Simulation summary

monoclinic NbKS$_{5}$ [No. 14], (001) face / r2SCAN / surface energy: 0.14 J/m²
Sr2ScSbO6 [P21/c], (11-1) surface / r2SCAN+rVV10 / surface energy: 1.51 J/m²
Ca7Sn3O2 [Cmmm], (010) surface / r2SCAN / surface energy: 0.49 J/m²
hexagonal InSc$_{2}$N [No. 194], (10$\bar{1}$2) face / r2SCAN / surface energy: 1.42 J/m²
tetragonal In$_{7}$Ba$_{2}$Li [No. 115], (111) face / r2SCAN+rVV10 / surface energy: 0.77 J/m²
rhombohedral GaInAsP [No. 160], (01$\bar{1}$5) face / r2SCAN (remark: may be polar) / surface energy: 0.94 J/m²
Y2O2Te [I4/mmm], (001) surface / r2SCAN / surface energy: 0.70 J/m²
tetragonal Co$_{4}$Fe$_{3}$ [No. 139], (110) face / r2SCAN / surface energy: 2.69 J/m²
rhombohedral Sr$_{6}$CdHfB$_{6}$O$_{18}$ [No. 148], (01$\bar{1}$2) face / r2SCAN / surface energy: 1.02 J/m²
orthorhombic MoNbB [No. 63], (001) face / r2SCAN / surface energy: 3.47 J/m²
CaNiGe2 [Cmcm], (111) surface, no spin / r2SCAN / surface energy: 1.03 J/m²
monoclinic SnCd$_{3}$K$_{2}$P$_{4}$ [No. 8], (001) face / r2SCAN / surface energy: 0.38 J/m²
trigonal Ga$_{2}$Ti$_{6}$C [No. 164], (0001) face / r2SCAN / surface energy: 1.91 J/m²
tetragonal Sn$_{2}$Pd$_{2}$Nd [No. 129], (112) face / r2SCAN / surface energy: 0.98 J/m²
trigonal In$_{2}$Bi$_{4}$S$_{9}$ [No. 165], (10$\bar{1}$2) face / r2SCAN+rVV10 / surface energy: 0.48 J/m²
rhombohedral Pd$_{3}$Se$_{2}$ [No. 155], (10$\bar{1}$1) face / r2SCAN / surface energy: 0.59 J/m²
orthorhombic SnPd$_{2}$Ba [No. 62], (101) face / r2SCAN / surface energy: 0.67 J/m²
hexagonal HfSc [No. 187], (20$\bar{2}$3) face / r2SCAN / surface energy: 1.68 J/m²
Te2SeO7 [Pmn21], (110) surface / r2SCAN+rVV10 / surface energy: 0.45 J/m²
trigonal Al$_{2}$PrSi$_{2}$ [No. 164], (10$\bar{1}$1) face / r2SCAN+rVV10 / surface energy: 0.96 J/m²
Sr3(AsO4)2 [R-3m], (0001) surface / r2SCAN / surface energy: 0.69 J/m²
tetragonal Sn$_{4}$In$_{3}$Pd [No. 139], (213) face / r2SCAN+rVV10 (remark: perhaps lowered by a distortion) / surface energy: 0.25 J/m²
K2AlF5 [P4/mmm], (110) surface / r2SCAN+rVV10 / surface energy: 0.49 J/m²
orthorhombic ordered CdSe$_{0.8}$S$_{0.2}$ [No. 44], (010) face / r2SCAN+rVV10 / surface energy: 0.48 J/m²